| formula | symmetry | theory | remark | net magnetic moment [μB/atom] |
|---|---|---|---|---|
| magnesiochromite (magnesium chromite) | - | HSE06 | - | 0.00 |
| rock-salt YAs | Fm-3m | r2SCAN+rVV10 | - | 0.00 |
| ZrFe4Al8 | I4/mmm | r²SCAN | - | 0.49 |
| Ba3Ta4O12 | Im-3m | r2SCANh | - | 0.00 |
| cubic antiperovskite lithium oxychloride | - | r²SCAN | - | 0.00 |
| Ni6O7 | P-1 | r²SCAN | the magnetic order is undecided | 0.00 |
| Na4Pt3O8 | R-3m | r²SCAN | - | 0.00 |
| Mg3In5 | I4/mmm | r²SCAN | - | 0.00 |
| ZnAlSbTe | Pmn21 | r2SCAN+rVV10 | - | 0.00 |
| CoPS | P213 | r2SCAN+rVV10 | - | 0.00 |
| K4Ni3O6 | P1 | r2SCAN+U | - | 0.00 |
| YAl3N4 | Pmn21 | r²SCAN | - | 0.00 |
| Sc4NiAg3 | P4/mmm | r²SCAN | - | 0.00 |
| IrGe | Pnma | PBEsol | - | 0.00 |
| Ti7TaC8 | Fm-3m | r²SCAN | - | 0.00 |
| ZnNi4O5 | C2/m | r²SCAN | - | 0.00 |